Simulation summary

Crystal, Symmetry, Method, Remark, Result
monoclinic As3B2Ga4N3, Cm, MS2, doubtful: it includes the strain energy of another functional's geometry, formation energy 0.02 eV atom⁻¹
monoclinic ordered Sn0.125Si0.875, Cm, HSE06@PBE, -, theoretical band gap 0.67 eV